Calculated properties

crystal & system & method & remark & result \\
\hline
indium gallium oxide (amorphous, 2 In per 1 Ga) & In atom (bonded to 6 O; 2.62 Å from the defect) at interstitial H (charge +1; as a hydroxyl; nearest metals Ga at 2.4 Å, In at 2.6 Å, Ga at 2.8 Å, Ga at 2.9 Å and In at 3.0 Å) & LAK on r²SCAN geometries & such values missed their lab check, which had only other elements; a learned potential made the glass & quadrupole coupling C_Q of ¹¹⁵In -106 MHz \\
amorphous In-Zn oxide (In:Zn = 2:1) & In atom (bonded to 6 O; 2.56 Å from the defect) at interstitial H (charge +1; as a hydroxyl; nearest metals Zn at 2.3 Å, In at 2.6 Å, In at 2.7 Å, In at 2.8 Å and In at 3.0 Å) & HSE06 on r²SCAN geometries & such values missed their lab check, which had only other elements; a learned potential made the glass; the sign means little, as η is near 1 & quadrupole coupling C_Q of ¹¹⁵In -225 MHz \\
indium gallium oxide (amorphous, 1 In per 2 Ga) & In atom (bonded to 5 O; to 6 O without the defect; 2.40 Å from the defect) at an O vacancy (charge +2; the missing O was bonded to 2 In and 1 Ga; nearest metals Ga at 2.1 Å, In at 2.2 Å, In at 2.4 Å, Ga at 2.9 Å and Ga at 3.4 Å) & LAK on r²SCAN geometries & such values missed their lab check, which had only other elements; a learned potential made the glass & quadrupole coupling C_Q of ¹¹⁵In 213 MHz \\
amorphous In-Ga-Zn-O (In:Ga:Zn = 4:1:1) & In atom (bonded to 5 O; to 6 O without the defect; 2.16 Å from the defect) at an O vacancy holding one H (charge -1; as H on metal; the missing O was bonded to 2 In, 1 Ga and 1 Zn; nearest metals Zn at 2.0 Å, In at 2.2 Å, In at 2.3 Å, Ga at 2.5 Å and Ga at 3.3 Å) & r2SCAN & such values missed their lab check, which had only other elements; a learned potential made the glass; it may ionize in a larger cell; metals trap two of the electrons, and in HSE06 such forms are almost never as stable as charge +1 & quadrupole coupling C_Q of ¹¹⁵In -106 MHz; field-gradient asymmetry η 0.81 \\
non-crystalline In2O3 & In atom (bonded to 5 O; to 6 O without the defect; 2.89 Å from the defect) at an O vacancy holding two H (charge +2; as one H on metal and a hydroxyl; the missing O was bonded to 3 In; nearest metals In at 2.2 Å, In at 2.3 Å, In at 2.4 Å, In at 3.2 Å and In at 3.2 Å) & r2SCAN & such values missed their lab check, which had only other elements; a learned potential made the glass & quadrupole coupling C_Q of ¹¹⁵In -331 MHz; field-gradient asymmetry η 0.59 \\
amorphous In-Zn oxide (In:Zn = 1:2) & In atom (bonded to 5 O at 2.09 to 2.26 Å), defect-free, quenched sample 7 & r²SCAN with semicore states & such values missed their lab check, which had only other elements; a learned potential made the glass & quadrupole coupling C_Q of ¹¹⁵In -105 MHz \\
indium zinc oxide (amorphous, 5 In per 1 Zn) & In atom (bonded to 5 O at 2.04 to 2.31 Å), non-defective cell, melt-quench realization 7 & r²SCAN with semicore states & such values missed their lab check, which had only other elements; a learned potential made the glass & quadrupole coupling C_Q of ¹¹⁵In -289 MHz \\
amorphous In-Ga-Zn-O (In:Ga:Zn = 3:2:1) & In atom (bonded to 5 O; 3.56 Å from the defect) at an O vacancy (charge +2; the missing O was bonded to 4 In; nearest metals In at 2.3 Å, In at 2.4 Å, In at 2.6 Å, In at 2.7 Å and Ga at 3.3 Å) & LAK on r²SCAN geometries & such values missed their lab check, which had only other elements; a learned potential made the glass; the structure isn't a minimum in HSE06 & quadrupole coupling C_Q of ¹¹⁵In -196 MHz \\
indium gallium oxide (amorphous, 3 In per 1 Ga) & In atom (bonded to 5 O at 2.03 to 2.26 Å), non-defective cell, melt-quench realization 6 & LAK on r²SCAN geometries & such values missed their lab check, which had only other elements; a learned potential made the glass & quadrupole coupling C_Q of ¹¹⁵In -256 MHz \\
amorphous In-Ga-Zn oxide (In:Ga:Zn = 3:1:1) & In atom (bonded to 6 O; to 5 O without the defect; 3.44 Å from the defect) at interstitial H (charge -1; as a hydroxyl; nearest metals In at 2.6 Å, Zn at 2.8 Å, In at 2.8 Å, In at 2.9 Å and In at 3.0 Å) & LAK on r²SCAN geometries & such values missed their lab check, which had only other elements; a learned potential made the glass; it may ionize in a larger cell; metals trap two of the electrons, and in HSE06 such forms are almost never as stable as charge +1; includes a lasting rearrangement of the glass & quadrupole coupling C_Q of ¹¹⁵In -191 MHz \\
amorphous In-Ga-Zn-O (In:Ga:Zn = 10:1:1) & In atom (bonded to 5 O; 2.87 Å from the defect) at an O vacancy holding two H (charge +2; as one H on metal and a hydroxyl; the missing O was bonded to 2 In and 1 Ga; nearest metals Ga at 1.8 Å, In at 2.0 Å, In at 2.3 Å, In at 3.2 Å and In at 3.5 Å) & HSE06 on r²SCAN geometries & such values missed their lab check, which had only other elements; a learned potential made the glass & quadrupole coupling C_Q of ¹¹⁵In -269 MHz \\
amorphous In-Ga-Zn-O (In:Ga:Zn = 2:1:3) & In atom (bonded to 6 O; 3.88 Å from the defect) at an O vacancy holding two H (charge +2; as one H on metal and a hydroxyl; the missing O was bonded to 2 In and 2 Zn; nearest metals In at 2.1 Å, In at 2.2 Å, Zn at 2.6 Å, Zn at 3.1 Å and Zn at 3.2 Å) & r2SCAN & such values missed their lab check, which had only other elements; a learned potential made the glass & quadrupole coupling C_Q of ¹¹⁵In 168 MHz; field-gradient asymmetry η 0.57 \\
amorphous In-Ga-Zn-O (In:Ga:Zn = 2:1:1) & In atom (bonded to 6 O at 2.12 to 2.30 Å), non-defective cell, melt-quench realization 8 & LAK on r²SCAN geometries & such values missed their lab check, which had only other elements; a learned potential made the glass & quadrupole coupling C_Q of ¹¹⁵In -96 MHz \\
amorphous In-Zn oxide (In:Zn = 1:1) & In atom (bonded to 5 O; 2.60 Å from the defect) at an O vacancy holding one H (charge +1; as H on metal; the missing O was bonded to 3 In; nearest metals In at 1.9 Å, In at 2.3 Å, In at 2.6 Å, Zn at 3.3 Å and Zn at 3.3 Å) & LAK on r²SCAN geometries & such values missed their lab check, which had only other elements; a learned potential made the glass; includes a lasting rearrangement of the glass & quadrupole coupling C_Q of ¹¹⁵In 346 MHz \\
amorphous In-Ga-Zn-O (In:Ga:Zn = 2:3:1) & In atom (bonded to 5 O; 3.75 Å from the defect) at interstitial H (charge +1; as a hydroxyl; nearest metals Ga at 2.4 Å, Ga at 2.5 Å, In at 2.7 Å, Ga at 2.9 Å and Ga at 3.0 Å) & HSE06 on r²SCAN geometries & such values missed their lab check, which had only other elements; a learned potential made the glass & quadrupole coupling C_Q of ¹¹⁵In -208 MHz \\
indium gallium oxide (amorphous, 1 In per 1 Ga) & In atom (bonded to 6 O at 2.06 to 2.29 Å), non-defective cell, melt-quench realization 7 & r²SCAN with semicore states & such values missed their lab check, which had only other elements; a learned potential made the glass & quadrupole coupling C_Q of ¹¹⁵In 85 MHz \\